crystal	space group	method	remark	result	expt.
CuTaTi2	P4/mmm	DFT-r2SCAN	-	width of hyperbolic range 0.00 eV; mean interband ε2 from 800 to 2500 nm 45	-
CoZnI4	I4_1/a	r²SCAN+U+rVV10	-	nearest neighbours (Co–I) 2.62 Å; nearest neighbours (Zn–I) 2.62 Å	-
CuAcLaO4	I4mm	r²SCAN shifted to the HSE06 gap	-	refractive index at long wavelengths 2.18; electronic permittivity 4.75; refractive index at 589 nm 2.27; birefringence at long wavelengths 0.221; birefringence at 589 nm 0.308; Abbe number 15	-
In2TiF6	P-3m1	r²SCAN+U	-	electron density of states mass 29 m_e; effective density of conduction states at 300 K 3.9e+21 per cm³; distance to the next conduction band 0.00 eV; hole mass 3.7 m_e; hole density of states mass 9.3 m_e; effective density of valence states at 300 K 7.2e+20 per cm³	-
Rb2ReF6	P-3m1	DFT-r2SCAN	-	distance to the next valence band of its spin 0.00 eV	-
Zn2Cu3Pd4	P-3m1	DFT-r2SCAN	-	plasma frequency 6.28 eV; rms Fermi velocity 8.17 ×10⁵ m/s; resistivity times mean free path 10.5 ×10⁻¹⁶ Ω m²; lowest plasma frequency 5.96 eV; highest plasma frequency 6.44 eV; resistivity times mean free path along best axis 10.2 ×10⁻¹⁶ Ω m²	-
CsK2Br3	P-3m1	r²SCAN+rVV10	-	mean electron mass 0.40 m_e	-
Cs4Na2BiP	P-6m2	r²SCAN+rVV10	-	volume 41.6 Å³/atom	-
TlHS4	P-1	r²SCAN+rVV10	-	calculated least direct gap with spin-orbit coupling 2.04 eV	-
Y17Mg11Pt8	Pmmm	DFT-r2SCAN	-	mean Bader basin volume (Y) 19.2 Å³; mean Bader basin volume (Mg) 25.0 Å³; mean Bader basin volume (Pt) 38.3 Å³	-
CeAgLiCl6	P-31c	r²SCAN+rVV10	-	nearest neighbours (Li–Cl) 2.56 Å; nearest neighbours (Ce–Cl) 2.63 Å; nearest neighbours (Ag–Cl) 2.71 Å	-
Sc3DyNa4Te8	R-3m	DFT-HSE06	4f levels left out	calculated band gap 1.48 eV	-
PtRh2Sb	Immm	DFT-r2SCAN	-	resistivity times mean free path along worst axis 11.3 ×10⁻¹⁶ Ω m²	-
Al2AuFe	P4/mmm	DFT-r2SCAN	-	states at the Fermi level 0.24 per eV per atom	-
Cd2Li2CsCl7	I4/mmm	r²SCAN+rVV10	-	mean Bader basin volume (Cs) 37.1 Å³; mean Bader basin volume (Li) 3.8 Å³; mean Bader basin volume (Cd) 15.3 Å³; mean Bader basin volume (Cl) 29.8 Å³	-
InPd2Yb2	P4/mbm	DFT-r2SCAN	-	mean Bader charge (Yb) 1.38 e; mean Bader charge (Pd) -1.23 e; mean Bader charge (In) -0.29 e	-
AlGaCu2La	P4/nmm	DFT-r2SCAN	-	permittivity at 633 nm (ε1) -5.2; permittivity at 633 nm (ε2) 13	-
Ir4La2Ge3P	P-4m2	DFT-r2SCAN	-	permittivity at 633 nm (ε1) 1.0; permittivity at 633 nm (ε2) 16	-
PtCuO2	Pmna	r²SCAN+U	-	nearest neighbours (Cu–O) 1.97 Å; nearest neighbours (Pt–O) 2.02 Å	-
VO2	Pca2_1	r²SCAN+U shifted to the HSE06 gap	-	refractive index at long wavelengths 2.85; electronic permittivity 8.14; refractive index at 589 nm 3.48; birefringence at long wavelengths 0.412; birefringence at 589 nm 0.709; onset of direct absorption at 1 per μm 2.18 eV	VO2 (P21/c): refractive index 2.76 (at 3400 nm), electronic permittivity 9.7
weberite Mn2Sb2O7	-	DFT-HSE06	-	calculated band gap 1.86 eV	-
U2Ac5S12	C2/m	r²SCAN+rVV10	-	states at the Fermi level per eV per atom of its element (Ac 6d) 0.003; states at the Fermi level per eV per atom of its element (Ac 5f) 0.002; states at the Fermi level per eV per atom of its element (U 6d) 0.076; states at the Fermi level per eV per atom of its element (U 5f) 0.55; states at the Fermi level per eV per atom of its element (S 3p) 0.009	-
half-Heusler SnAuMg	-	DFT-r2SCAN	-	wavelength (dip in reflectance) 560 nm; reflectance (dip in reflectance) 17 %	-
VTl2Cl5F	I4mm	r²SCAN+U+rVV10	-	electrons per atom (filled shells, Cl 3p) 5.4; band centre from the valence band top (filled shells, Cl 3p) -2.22 eV; electrons per atom (filled shells, F 2p) 5.4; band centre from the valence band top (filled shells, F 2p) -4.83 eV	-